- InP [F-43m], perfect screw dislocation, Burgers vector 1/2⟨110⟩, line along ⟨110⟩, core structure: shuffle set, in the middle of a six-membered ring, dipole array with cores 20 Å apart: r2SCAN (remark: not checked against measurements) smallest bond angle (at the core) 90 degrees, largest bond angle (at the core) 133 degrees, lowest change in an atom's Voronoi volume from the bulk (at the core) -3.0 %, highest change in an atom's Voronoi volume from the bulk (at the core) 1.0 %